Calculations on the bimolecular gas-phase exchange TaBr₅ + GeH₄ → TaHBr₄ + GeH₃Br with ωB97X-D3(BJ) yield a Ta–Br interatomic distance for the bond that reacts in the first reactant of 2.46 Å, a Ta–Br Mayer bond order in the first reactant (reacting bond) of 1.15, a Ta partial charge in the first reactant (Hirshfeld scheme) of 0.48 e, a separation between the Ge and H atoms of the second reactant's reacting bond of 1.53 Å, a Ge–H Mayer bond order in the second reactant (reacting bond) of 0.96 and a Hirshfeld (stockholder) charge of germanium in the second reactant of 0.24 e.

Calculations on the initial complex formed between TaBr₅ and H₂O₂ in the gas phase before protolytic cleavage to Ta(OOH)Br₄ and HBr (singlet) with ωB97X-D3(BJ) yield a tantalum–bromine distance for the bond that the reaction cleaves of 2.52 Å, a Mayer bond index of the Ta-Br bond that the reaction cleaves of 1.01, a hydrogen–oxygen distance for the bond that the reaction cleaves of 0.98 Å, a Mayer bond index of the H-O bond that the reaction cleaves of 0.93, a separation of the tantalum and oxygen atoms between which the reaction forms a bond of 2.34 Å and a MBO of the Ta–O bond that forms in the reaction of 0.37.